First-principles data

strontium gallate (P21/m, #11) by r2SCANh -> calculated bandgap 4.90 eV; vs lab value: SrGa2O4 (phase not stated): optical gap 4.7 eV (optical absorption)
BMoO3 (R-3c, #167), temperature: 300, mass of: Mo, mass: 69.7 by Boltzmann equation in r2SCAN, with Mo's mass set to 69.7 (remark: without scattering by spins) -> orientation-averaged phonon thermal conductivity at 300 K from the Boltzmann transport equation using r²SCAN and a modified mass for one element 35.43 W/(m K), largest principal value of the r2SCAN BTE lattice thermal conductivity tensor at 300 K with the mass of one element artificially altered 36.65 W/(m K), lowest directional κ_L at 300 K (r2SCAN, phonon BTE, mass of one element altered) 32.99 W/(m K), r2SCAN-BTE phonon thermal conductivity anisotropy factor (highest/lowest direction) at 300 K after changing the atomic mass of one element 1.11, orientationally averaged lattice thermal conductivity κ_l at 300 K with monoisotopic elements and mass substitution on one species (Peierls–Boltzmann equation, r2SCAN) 37.15 W/(m K), lattice thermal conductivity along the a axis at 300 K from the Boltzmann transport equation in r2SCAN with the atomic mass of one element changed 36.65 W/(m K)
Be2N3V (Cmc21, #36) by DFT-r2SCAN -> heat of formation -1.08 eV atom⁻¹
chalcopyrite copper indium ditelluride, temperature: 300, bands: hse06, carriers: holes, doping: 19 by AMSET without the carriers' screening of phonons (r2SCAN's bands fitted to HSE06's, with spin-orbit coupling) -> inverse hole lifetime due to polar phonons in the impurity-free crystal at 300 K 19.5 per ps, S (AMSET, p = 10¹⁹ cm⁻³, T = 300 K) 253 μV/K